Calculated properties

* interstitial Ru in amorphous Hf41Si11N48, seeded in the largest open-volume sites and relaxed, site-averaged: PBEsol on r2SCAN geometries (remark: not checked against measurements; a learned potential made the glass) E_sol vs. bulk Ru -0.09 eV
* ZrO2 with the monoclinic P21/c structure, Mg acceptors on 3.12% of the cation sublattice, O-site vacancies (1.56%) providing charge compensation, lattice-matched to the polar phase's (111) plane under +1% biaxial strain, own minimum-energy orientation, cation disorder from a single Zr31MgO63 SQS: r2SCAN+rVV10 (remark: not checked against measurements; the monoclinic phase is strongly distorted) orientationally averaged static dielectric constant, clamped cell 21.7, clamped static out-of-plane κ for a long axis about 55° and a 2-fold axis about 55° to the film normal, the normal lying in the obtuse angle 22.2, average high-frequency dielectric constant ε∞ 4.99, smallest principal value of εr^S (static) 20.4, intermediate principal value of the clamped static dielectric tensor 21.6, maximum principal static dielectric constant, strain-clamped 23.1
* silicon, As-C pair (As_Si–C_i), energetically preferred configuration in each charge state: HSE06 ε(0/-1) − E_VBM at ΔV/V = -1.5% (hydrostatic) 0.773 eV, ε(0/-1) − E_VBM at ΔV/V = +1.5% (hydrostatic) 0.809 eV, ε(0/-1) − E_VBM at -2% (001) biaxial strain, lowest-energy orientation 0.603 eV, ε(0/-1) − E_VBM at +2% (001) biaxial strain, lowest-energy orientation 0.632 eV, defect level E(0/-1) − Ev in the most stable orientation, uniaxially stressed along [110] to -1% strain 0.700 eV, defect level E(0/-1) − Ev in the most stable orientation, uniaxially stressed along [110] to +1% strain 0.754 eV
* osmium [P63/mmc, #194], freestanding nanowire (growth direction [2-1-10], diameter 1.23 nm), 23 atoms/cell: PBEsol on rescaled r2SCAN geometries (remark: this method missed its lab check on elements' work functions) work function 5.12 eV
* gas-phase reaction AgCl(PH3) → AgCl + PH3: ωB97M-V//PBE0-D3(BJ) (remark: not checked against measurements) reaction enthalpy for bond cleavage at 298 K 120.8 kJ mol⁻¹, ΔGr at 298 K and 1 bar 79 kJ mol⁻¹, ΔGr at 500 K and 1 bar 50 kJ mol⁻¹, ΔGr at 700 K and 1 bar 21 kJ mol⁻¹
* Ru_Al at the Σ3 (111)[1-10] STGB in CsCl-type RuAl, one antisite per 0.62 nm² of boundary area: RPBE (remark: not checked against measurements; the fracture surfaces are metastable) embrittling potency per antisite atom in the Rice-Wang model, in the sign convention negative = embrittler and positive = cohesion enhancer, antisite atom not moved from its as-cleaved site 0.07 eV
* gadolinium-doped ZrO2 in the polar Pca2_1 phase, Gd on 12.5% of cation sites with compensating V_O on 3.12% of O sites, (111) film, 0% biaxial strain, one Zr28Gd4O62 SQS: r2SCAN+rVV10 (remark: a more distorted form of the stress-free polar phase is lower) effective number of nearest neighbors of Gd 6.9, mean Gd bond length 2.332 Å, effective number of nearest neighbors of Zr 6.5, mean Zr bond length 2.138 Å, effective number of nearest neighbors of O 3.3, mean O bond length 2.152 Å
* scandium trialuminide [Pm-3m, #221], substitutional Rh impurity at the Sc site: r2SCAN (remark: not checked against measurements) solution energy of Rh relative to bulk Rh and bulk Sc 0.93 eV
* bare germanium (001) wafer surface, 2×1 reconstructed, reaction 2 As (top layer) → As2(g) + a dimer vacancy (desorption of a group V dimer) at the two atoms of one dimer (bare As and bare As), cell cross-section 2.56 nm² parallel to the surface: rev-vdW-DF2//r2SCAN+rVV10 (remark: not checked against measurements) energy of reaction to the separated products 4.00 eV
* monoclinic hafnium oxide [P21/c, #14], substitutional C impurity at the Hf site, charge state 0, optimized geometry with off-center C, similar to an interstitial-vacancy complex: r2SCAN distance r(C–O) to the 2 nearest O atoms adjacent to C or to its site before relaxation 1.28 Å, C–O bond-stretching force constant k (2 closest O among the neighbours of C and of its original site) 37.1 eV/Å², carbon–oxygen separation (3rd closest O atom neighbouring C or its initial position) 1.31 Å, k_stretch(C–O) for the 3rd closest O to C among those adjacent to it or to its initial site 29.1 eV/Å², interatomic distance between C and the 4th nearest of the oxygen atoms neighboring it or its starting position 2.55 Å, C–O stretching force constant for the 4th nearest O among the neighbors of C and of its initial site -0.1 eV/Å²
* WCl6 on bare CoSi2(111) terminated by a Si-Co-Si trilayer, molecular adsorption, coverage 0.91 nm⁻²: r2SCAN+rVV10 (remark: at best metastable, as a reacted form is lower in r2SCAN+rVV10) shortest Cl-Si bond length between adsorbate and surface 2.20 Å, largest Δd(W-Cl) on adsorption 0.264 Å
* polar orthorhombic (Pca21) Hf0.5Zr0.5O2 with Ti on 6.25% of the cation sites, (001) film at -3% biaxial strain, one quasi-random Hf15Zr15Ti2O64 cell, uniform polarization reversal with the polar and spacer layers swapping roles: PBEsol (remark: the same calculation in r2SCAN+rVV10 missed its lab check; real films switch at far lower fields) intrinsic coercive field from max. dE/dP along the path, forward switching 16.4 MV/cm, ideal coercive field from the steepest point of the switching energy profile, backward 16.6 MV/cm
* clean (0001) face of Al2O3 in the alpha phase, surface Al atom (bonded to 3 O, and to N of the adsorbate; 0.3 Å above the adsorbate-free surface's top heavy atom) beside intact adsorbed N2H4, adsorbed at a surface density of 0.73 × 10¹⁴ per cm²: HSE06 ΔSCF on r2SCAN+rVV10 geometries (remark: its calibration, in a metal, may not carry over) EB(Al 2p3/2) (adsorbate-free surface E_vac = 0, calibrated to one experimental line) 78.24 eV
* In-Ga-Zn oxide (amorphous, 2:3:1 metal atomic ratio), O atom (bonded to 2 In and 1 Ga; 1.62 Å from the defect) at interstitial H (charge -1; as a hydroxyl; nearest metals Ga at 2.5 Å, Ga at 2.6 Å, Ga at 2.6 Å, In at 2.9 Å and In at 2.9 Å): LAK on r2SCAN geometries (remark: such values missed their lab check; a learned potential made the glass; it may ionize in a larger cell; metals trap two of the electrons, and in HSE06 such forms are almost never as stable as charge +1) ¹⁷O quadrupolar coupling constant C_Q 3.49 MHz
* the second intermediate in the aqueous cleavage of the B-O bond of B(OH)2-OSi(OH)3 (a cluster model of borosilicate glass) by HF2⁻, 3 further explicit waters, etchant at 1 mol/L, associative path; at this point: adduct: B3LYP-D4/C-PCM distance between the central B and the leaving O 1.457 Å, new-bond length d(B–F) 1.442 Å, ∠(new ligand–central atom–leaving group) 109 deg
* amorphous In-Zn-O with In:Zn = 5:1, O atom (bonded to 4 In; 2.89 Å from the defect) at interstitial H (charge +1; as a hydroxyl; nearest metals In at 2.4 Å, In at 2.5 Å, In at 2.6 Å, In at 2.8 Å and In at 3.3 Å): LAK on r2SCAN geometries (remark: such values missed their lab check; a learned potential made the glass) ¹⁷O quadrupolar coupling constant C_Q -1.23 MHz
* removal of CO from gaseous Mo(CO)(NH3) to leave Mo(NH3): r2SCAN-D4//ωB97X-D3(BJ) (remark: not checked against measurements; a ground state's spin is unsure) dissociation energy at 0 K 1.56 eV
* Cl_O in the W(110)–m-HfO2(010)–W(110) capacitor stack, distance to the outermost electrode plane 1.9 Å, interface 1, neighbours: 1 Hf, 2 W, sheet density 9.4×10¹³ cm⁻²: HSE06 (remark: one site in one model; includes another atom's leaving its site) electrons donated by the defect to the electrode (Bader) 0.30, atoms-in-molecules (AIM) net charge on the chlorine atom -0.79 e
* gas-phase dissociative electron attachment e⁻ + NiCpH → NiCp + H⁻: CCSD(T)//ωB97X-D3(BJ) (remark: not checked against measurements) thermochemical threshold at 0 K 2.04 eV
* a free-standing (010) film of 6 cation layers cut from monoclinic (P21/c) Hf0.5Zr0.5O2, Hf and Zr in alternate planes, with 1 HF taken up on each face per 27 Å² cell: one-shot HSE06 on r2SCAN+rVV10 orbitals and geometries (remark: not checked against measurements; sensitive to the arrangement of H; the k-mesh can miss a band edge) energy from the valence band maximum to the vacuum level (average of both surfaces) 8.64 eV, EA (average of both surfaces) 2.97 eV, theoretical VBM–CBM gap (counting any surface states) 5.67 eV
* ferroelectric lithium tantalate, substitutional Ge impurity at the Ta site, Δμi = 0 for all elements, relative to the elemental phases: HSE06 (remark: a hybrid suits this metal reservoir poorly; not checked against measurements) E_form (EF at midgap) 5.78 eV, ground-state defect charge for EF − EV = Eg/2 -1 e, E_f(q = -1, EF = E_VBM) 8.52 eV
* ruthenium [P63/mmc, #194], freestanding (11-20) thin film (t = 1.76 nm), 13 ML thick: PBEsol on rescaled r2SCAN geometries (remark: not checked against measurements) energy per atom relative to the bulk crystal at 0 K 0.368 eV/atom, excess energy per unit nominal surface area at 0 K 3.87 J/m²
* non-crystalline Si3N4 with 4.3 surface NH2 and 4.3 surface NH per square nanometer, 1,2-ethanedithiol adsorbed, cell footprint 1.16 nm²: r2SCAN+rVV10 (remark: not checked against measurements; one patch of a glass that a learned potential made; the slab has a lower form) energy of molecular adsorption, with negative values meaning bound -0.80 eV
* gas-phase dissociation HfCp2(NH2)⁺ → HfCp(NH2) + Cp⁺: ωB97M-V//ωB97X-D3(BJ) (remark: not checked against measurements; spin-contaminated) E_diss at 0 K 7.67 eV
* amorphous SiO2 with 4.1 F per nm², reaction aniline → NHPh* + H* (by N-H scission, opening one of the surface's Si-O bonds), 1.45 nm² cell: rev-vdW-DF2//r2SCAN+rVV10 (remark: r2SCAN+rVV10 missed its lab check on barriers; one patch of a glass that a learned potential made; the slab has a lower form) ETS − EIS, with the adsorbed state as initial state (IS) 1.24 eV, TS energy relative to separated reactants 0.65 eV
* reactant complex of the gas-phase oxygen transfer Ir(MeCp) + N2O → IrO(MeCp) + N2, triplet spin state: ωB97X-D3(BJ) N–O separation for the bond that undergoes scission in the reaction 1.21 Å, Mayer bond order of the reaction's scissile N–O bond 1.68, Ir–O distance (bond formed in the reaction) 4.09 Å, Ir–O Mayer BO (bond made in the reaction) 0.08
* reaction Rh(acac)(cod)* → Rh(cyclo[CH2CH2CHCHCH2CHCHCH])(acac)* + H* on Rh(111) precovered with 2.5 CH3 per nm², 1.57 nm² cell, acac: acetylacetonate, cod: 1,5-cyclooctadiene: harmonic transition-state theory on RPBE//rev-vdW-DF2 (remark: the search may have missed a lower arrangement of the layer; any barrier to entering the layer is left out; may be too fast, as any rise to the separated fragments isn't counted) log10 of the reactive sticking coefficient at 300 °C, neglecting site blocking by the layer -20.0
* formation of gas-phase HfCl4 from crystalline HfCl4, chain compound of P2/c symmetry, 2 formula units per primitive unit cell: r2SCAN-D4//rev-vdW-DF2 (remark: the same calculation in rev-vdW-DF2 missed its lab check on differences between like compounds) E_sub (no ZPE or thermal corrections) 90.0 kJ mol⁻¹, molar enthalpy of sublimation at T = 298 K 85.1 kJ mol⁻¹, D4 London dispersion contribution to the sublimation energy (no vibrations) 28.8 kJ mol⁻¹
* GeAsSe [Pnna, #52], substitutional N impurity at the Se site, optimal growth conditions for doping, N at -1.03 eV and Se at -0.5 eV on a chemical-potential scale where the pure elements are 0: r2SCAN+rVV10 with HSE06 band edges (remark: not checked against measurements) E_f(q = +1, EF = E_VBM) 2.65 eV, E_f(q = 0, EF = E_VBM) 3.04 eV, E_f(q = -1, EF = E_VBM) 3.81 eV, E_form (EF at midgap) 2.67 eV
* iron [Im-3m, #229], (110) cleavage with Cu replacing Fe atoms at the fracture plane, 4.55 Cu atoms/nm² (1 per 4 primitive surface cells), charge-neutral supercell, cleaved between atomic layers 1.97 Å apart: PBEsol cleavage stress σ at an opening of 0.25 Å (unrelaxed) 28.6 GPa, cleavage stress σ at an opening of 0.45 Å (unrelaxed) 35.9 GPa, cleavage stress σ at an opening of 0.55 Å (unrelaxed) 36.6 GPa, cleavage stress σ at an opening of 0.65 Å (unrelaxed) 35.9 GPa, cleavage stress σ at an opening of 0.9 Å (unrelaxed) 31.2 GPa, cleavage stress σ at an opening of 1.4 Å (unrelaxed) 19.2 GPa
* Zr substituting for Al at the Σ9 (221)[1-10] symmetric tilt grain boundary in CsCl-type NiAl, one zirconium atom for every 0.25 nm² of grain boundary, elongated normal to it at 0 K with transverse dimensions constrained, 56-site bicrystal of least width 4.0 Å, boundaries separated by 14 Å, strain based on the clean bicrystal's length, positive values tensile: PBEsol (remark: a lower structure of the boundary may exist) tensile stress at 0% strain -3.7 GPa, tensile stress at 3% strain 3.9 GPa, tensile stress at 6% strain 9.9 GPa, tensile stress at 9% strain 14.3 GPa, tensile stress at 12% strain 17.2 GPa, tensile stress at 15% strain 18.9 GPa
* the gas-phase dissociative ionization e⁻ + Mo(OAc)3 → Mo(OAc)2 + OAc⁺ (rearranged) + 2 e⁻: r2SCAN-D4//ωB97X-D3(BJ) (remark: not checked against measurements) thermochemical threshold at 0 K 11.99 eV